First-principles data

formula	space group	system	method	remark	result
dissociative (e,2e) reaction of gas-phase PFCl2 leading to neutral PFCl and the Cl⁺ ion	-	-	PBE0-D3(BJ)//ωB97X-D3(BJ)	not checked against measurements	Eth (thermochemical, 0 K) 16.41 eV
Sc2Os5B4	Pbam	DFT-r2SCAN optimised structure, c0 < a0 < b0	r²SCAN with spin–orbit coupling	-	a-axis ρ₀λ figure of merit in the constant-mean-free-path approximation 101 ×10⁻¹⁶ Ω m²; resistivity–mean free path product for transport along b, constant-λ approximation 40.4 ×10⁻¹⁶ Ω m²; resistivity–mean free path product for transport along c, constant-λ approximation 48.7 ×10⁻¹⁶ Ω m²; resistivity scaling figure of merit ρλ (constant-λ approximation, from orientation-averaged σ) 54.4 ×10⁻¹⁶ Ω m²
Si(001) with an overlayer of SiO2	-	O atom (bonded to 2 Si at 1.63 to 1.65 Å with an angle of 136°; 2.8 Å from the defect's centre; 1.9 Å into the amorphous SiO2 from the interface) at a Si dangling bond (backed by three O) with added SH (charge 0; 3.3 Å into the amorphous SiO2 from the interface) in a stack	HSE06 ΔSCF	atoms' shifts narrowly missed their lab check; one small model of the interface	EB(O 1s, with defect) − EB(O 1s, same atom without defect) 0.19 eV
yttrium- and gadolinium-doped Pca2_1 Hf0.5Zr0.5O2 with the two dopants on 3.12% and 3.12% of the cation sites respectively and 1.56% of the O sites vacant for charge compensation	-	zero external stress, random alloy modelled by one Hf15Zr15YGdO63 SQS	DFT (r2SCAN)	-	average clamped static dielectric constant 23.7; εa at fixed strain (static, long axis) 20.5; low-frequency dielectric constant along [010], clamped cell 25.1; static dielectric constant along the polar c axis at fixed strain 25.5
amorphous In-Ga-Zn-O (In:Ga:Zn = 1:1:4)	-	O atom (bonded to 1 In, 1 Ga and 2 Zn at 1.87 to 2.23 Å), pristine structure from quench run 3	DFT (r2SCAN)	such values missed their lab check; a learned potential made the glass	¹⁷O quadrupolar coupling constant C_Q 2.67 MHz; electric-field-gradient (EFG) asymmetry η 0.80
one N atom replacing one O atom in amorphous In-Zn oxide (In:Zn atomic ratio 1:5)	-	on a fourfold O site with Zn (2.00, 2.11 Å) and In (2.15, 2.21 Å) neighbors in the pristine host, Fermi energy at the conduction band edge, with respect to ½N2 and ½O2	HSE06 (relaxed in HSE06)	a learned potential made the glass; not checked against measurements, and a related check on crystals missed; one site in one model	E_f (q = +1) 4.98 eV; E_f (q = 0) 4.72 eV; E_f (q = -1) 4.20 eV
conversion of Si2H6* + Cl* to SiH3SiH2* + HCl* on the Si-terminated (011) slab of RhSi in the MnP structure (unit cell with b < a < c)	-	-	optB88-vdW//rev-vdW-DF2	the same calculation in rev-vdW-DF2 missed its lab check; a lower minimum lies just before the saddle; further bonds break past the saddle	activation energy relative to the separately adsorbed reactants 1.20 eV
amorphous In-Ga-Zn-O (In:Ga:Zn = 5:1:3)	-	O atom (bonded to 1 In and 3 Zn; 3.45 Å from the defect) at an O vacancy holding two H (charge +2; as one H on metal and a hydroxyl; the missing O was bonded to 3 In and 1 Zn; nearest metals In at 2.0 Å, In at 2.5 Å, In at 2.6 Å, Zn at 2.6 Å and In at 3.6 Å)	DFT (r2SCAN)	such values missed their lab check; a learned potential made the glass	¹⁷O quadrupolar coupling constant C_Q 3.12 MHz; electric-field-gradient (EFG) asymmetry η 0.30
bare C54-TiSi2(001) versus amorphous SiO2 with 4.1 OH per nm²	-	initial uptake of HfCl4 after the inhibitor bis(dimethylamino)dimethylsilane (100 Pa; a layer with a one-molecule gap in each cell wherever it stays), precursor at 10 Pa	transition-state theory on r²SCAN+rVV10 (no better than guessing on published processes)	this method missed its lab check on sticking probabilities; first steps on ideal surfaces, not a film's selectivity; one patch of a glass that a learned potential made; the slab has a lower form; this approach missed its lab check on selectivity; uptake on SiO2 may be too high; uptake on TiSi2(001) may be too high	log₁₀ of the uptake selectivity ratio, TiSi2(001) over SiO2, at 150 °C 0.1; log₁₀ of the uptake selectivity ratio, TiSi2(001) over SiO2, at 250 °C 0.5; log₁₀ of the uptake selectivity ratio, TiSi2(001) over SiO2, at 350 °C 1.1
gaseous Zr(OtBu)3⁻	-	singlet, anion of: tris(tert-butoxo)zirconium	ωB97X-D3(BJ)	-	Hirshfeld charge on Zr 0.18 e; Hirshfeld charge on each tert-butoxo ligand -0.39 e
Si(111), with one Br on each top Si atom	-	etch step (*Si)3SiBr + H2O(g) → (*Si)2SiBr(OH) + *SiH (H2O breaking the Si-Si back bond), 1.15 nm² cell	transition-state theory on HSE06-D3(BJ)//r²SCAN+rVV10 with a ωB97M-V cluster correction	r2SCAN+rVV10 missed its lab check on barriers; a higher saddle may lie on the way	log10 of the rate of passage through the TS in s⁻¹ per free site from the gas-phase reactant at 1 Torr and 25 °C -44.2; log10 of the rate of passage through the TS in s⁻¹ per free site from the gas-phase reactant at 1 Torr and 250 °C -24.5; log10 of the rate of passage through the TS in s⁻¹ per free site from the gas-phase reactant at 1 Torr and 600 °C -13.9
SiH3OH adsorbate on Mo(321)	-	-	rev-vdW-DF2	some starts fell apart, so it may be short-lived	ZPE change on adsorption 0 eV; net Bader charge of the adsorbate -0.67 e; work function shift on adsorption at 1 adsorbate per 1.11 nm² -0.10 eV; highest unscaled harmonic adsorbate frequency ω_max 3607 cm^-1
α-cristobalite SiO2(101) with 4.9 single silanols per nm²	-	reaction O-Ru(C5H5)* + N2H4 → O-Ru(NHNH2)* + CpH (co-reactant's ligand exchange; following O-H* + RuCp2 → O-Ru(C5H5)* + CpH; the grafted Ru is bonded to one O and one OH of the surface), 1.63 nm² cell	transition-state theory on RPBE//r²SCAN+rVV10	r2SCAN+rVV10 missed its lab check on barriers; a spin crossing wasn't calculated; the products lie above the transition state	log rate (base 10, s⁻¹ per free site) with the gas at 1 Torr as the initial state, at 300 °C -0.1; log rate (base 10, s⁻¹ per free site) with the gas at 1 Torr as the initial state, at 400 °C 0.1; base-10 logarithm of the rate constant (s⁻¹) at 100 °C, with the adsorbed state as the initial state -0.3; base-10 logarithm of the rate constant (s⁻¹) at 200 °C, with the adsorbed state as the initial state 2.6; base-10 logarithm of the rate constant (s⁻¹) at 300 °C, with the adsorbed state as the initial state 4.5; base-10 logarithm of the rate constant (s⁻¹) at 400 °C, with the adsorbed state as the initial state 5.9
amorphous In-Ga-Zn-O (In:Ga:Zn = 2:1:2)	-	O atom (bonded to 2 In, 1 Ga and 1 Zn; 2.76 Å from the defect) at an O vacancy (charge 0; the missing O was bonded to 2 Ga and 1 Zn; nearest metals Ga at 1.4 Å, Ga at 1.7 Å, Zn at 2.0 Å, Zn at 3.0 Å and In at 3.2 Å)	DFT (r2SCAN)	such values missed their lab check; a learned potential made the glass	¹⁷O quadrupolar coupling constant C_Q -2.69 MHz; electric-field-gradient (EFG) asymmetry η 0.85
polar o-HfO2 with 3.12% of the cations replaced by Ba and 1.56% of the O sites left vacant as compensation	-	(001) film with εxx = εyy = -1% in the film plane, one Hf31BaO63 SQS supercell, all polar units switched together via the tetragonal phase	r²SCAN+rVV10	this method missed its lab check; real films switch at far lower fields	intrinsic coercive field for forward switching, from the steepest slope of the energy path 17.7 MV/cm; intrinsic coercive field from the maximum slope of the switching path, backward 9.6 MV/cm
adsorbed H2S on a hydroxylated wurtzite ZnO(10-10) slab with 3.0 terminal OH, 3.0 bridging OH and 3.0 H2O per square nanometre	-	intact molecule, surface coverage 0.75 nm^-2	r²SCAN+rVV10	at best metastable, as a reacted form is lower in r2SCAN+rVV10	energy cost of deforming the surface to its adsorbed geometry 0.04 eV; deformation energy of the adsorbate 0.00 eV; adsorbate-slab interaction energy, excluding deformation energies -0.44 eV; nonlocal dispersion contribution to the adsorption energy -0.16 eV; ZPE change on adsorption 0.06 eV; highest harmonic ν̃ of the adsorbate 2645 cm^-1
hafnium nitride	Fm-3m	randomly placed S atoms on N sites, concentration 24% on the nitrogen sublattice, 12.0 per 100 sites overall	DFT (PBEsol)	-	smallest nearest-neighbour separation between sulfur atoms 2.96 Å; minimum interatomic distance r_min for S-N pairs 3.08 Å; minimum interatomic distance r_min for S-Hf pairs 2.34 Å; smallest nearest-neighbour separation between nitrogen atoms 3.06 Å; minimum interatomic distance r_min for N-Hf pairs 2.09 Å; smallest nearest-neighbour separation between hafnium atoms 2.80 Å
F⁻ production by DEA to gas-phase AlF(NH2)2 with Al(NH2)2 as the neutral fragment	-	-	PBE0-D3(BJ)//ωB97X-D3(BJ)	not checked against measurements	Eth (thermochemical, 0 K) 3.39 eV
isolated In⁰–Ba⁰ atom pair	-	lowest electronic state found, classical scattering, repulsive part of the potential, vs. center-of-mass energy	scalar-relativistic LDA	not checked against measurements	transport cross section at 100 eV 5.85 Å²; transport cross section at 300 eV 3.68 Å²; transport cross section at 1000 eV 2.09 Å²; transport cross section at 3000 eV 1.12 Å²
Pca2_1 Hf0.5Zr0.5O2 (101) slab in vacuum (8 cation layers)	-	polar along c, Hf and Zr ordered in alternate layers, after adsorption of 2 H2O on each face of the 37 Å² cell	r²SCAN+rVV10	not checked against measurements; it may have no barrier to the lower form; only metastable	effective coordination number in cation layer 7, counted from the positively polarized surface 6.7; effective coordination number in cation layer 8, counted from the positively polarized surface 5.8
interstitial O in a stack of amorphous SiO2 between TiN(001) electrodes with 1.7 more O per nm²	-	2.2 Å inside the electrode from interface 1, 8.6×10¹³ per cm²	hybrid DFT (HSE06)	one site in one model; the defect moves or rebonds away from this site; not checked against measurements	ΔEf at the gate-electrode Fermi level, O2 molecules as reference -1.57 eV
perovskite-structured SrSnO3	-	epitaxial (111) film, +2% in-plane biaxial strain, P21/c symmetry	DFT (PBEsol)	not checked against measurements	lowest zone-centre optical mode frequency (20-atom cell, LO–TO splitting neglected) 92 cm^-1; highest optic-mode wavenumber at the Brillouin-zone centre (cell of 20 atoms, LO–TO splitting omitted) 681 cm^-1
conversion of H2O* + O* into 2 OH* on the W(110) slab	-	-	RPBE//rev-vdW-DF2	not checked against measurements	reaction energy at infinite separation of the adsorbed species 0.22 eV
B-substituted wurtzite Al0.67Sc0.33N (4.17% cation-site substitution)	-	zero external stress, random alloy modelled by one Al30Sc16B2N48 SQS	DFT (PBEsol)	the same calculation in r2SCAN+rVV10 missed its lab check	square of the thickness-mode electromechanical coupling factor kt 25.9 %
H-covered Si(001)-2×1	-	reaction H* + H* → H2(g) (recombinative desorption) at the two atoms of one dimer (Ge-H and Ge-H), 2.36 nm² cell	transition-state theory on r²SCAN+rVV10	this method missed its lab check on barriers	lg(k/s⁻¹) at 400 °C -2.8; lg(k/s⁻¹) at 600 °C 1.0; lg(k/s⁻¹) at 800 °C 3.4; lg(k/s⁻¹) at 1000 °C 5.0
layered hexagonal (held flat) GaN with Si on 18.8% of the cation sites and compensating vacancies on 6.25% of the cation sites	-	stress-free, one quasi-random Ga36Si9N48 cell	HSE06 on r²SCAN+rVV10 geometries	this method missed its lab check	computed energy gap (counting any defect levels) 2.92 eV
bare Pt(110) following chlorine adsorption, 4.6 × 10¹⁴ cm⁻² Cl added	-	removal of one surface atom as PtCl4(g), cell area 0.87 nm²	rev-vdW-DF2//r²SCAN+rVV10	not checked against measurements; an upper bound; its electronic state is in doubt; r2SCAN+rVV10's magnetism here may be an artefact	energy cost of removal at the easiest site found, with any ligands abstracted from the surface 8.16 eV
gaseous CuI2	-	name: copper diiodide	B2GP-PLYP-D3(BJ)//ωB97X-D3(BJ)	not checked against measurements; the double hybrid and the other functionals disagree; an electronic state is unsure; probably a little low, as the bonds to iodine come out too short	negative-ion vertical detachment energy 5.17 eV
the gas-phase dissociative ionization e⁻ + BCl2(AsH3) → BCl2⁺ + AsH3 + 2 e⁻	-	-	r²SCAN-D4//ωB97X-D3(BJ)	not checked against measurements	Eth (thermochemical, 0 K) 7.94 eV
gas-phase CaBr homolysis to Ca and Br	-	-	r²SCAN-D4//ωB97X-D3(BJ)	not checked against measurements	BDE(0 K) 3.99 eV
NH3* → NH2* + H* on Ru(0001) already carrying 7.9 × 10¹⁴ O adatoms/cm²	-	A = 1.02 nm²	rev-vdW-DF2	this method missed its lab check on clean surfaces' barriers	ETS − EIS, with the adsorbed reactant as initial state 1.78 eV; activation barrier for the back reaction starting from separately adsorbed products 1.00 eV; apparent activation barrier, referenced to the gas-phase reactant 0.34 eV; ETS(covered) − ETS(clean), both relative to the gas phase 0.32 eV
aqueous-phase scission of the silicon–oxygen bond in SiF3-OSi(OSiH3)3 (a molecular model for SiO2) by HF	-	3 additional explicit water molecules, 1 M etchant, associative mechanism	ωB97M-V/C-PCM//B3LYP-D4	this method missed its lab check	ΔGRC relative to isolated reactants (T = 25 °C) 33.1 kJ/mol; G(TS1) − G(separated reactants) for Si–F bond formation with H transfer at 25 °C 39.7 kJ/mol; relative free energy ΔG of the adduct IM1 at 25 °C (separated reactants taken as zero) 5.2 kJ/mol; relative free energy of TS2 at 25 °C (Si-O bond formation, separated reactants taken as zero) 32.8 kJ/mol; ΔG of the second intermediate vs. separated reactants (adduct, 25 °C) 22.0 kJ/mol; Gibbs free energy of the third intermediate (adduct) relative to the separated reactants at 25 °C 10.4 kJ/mol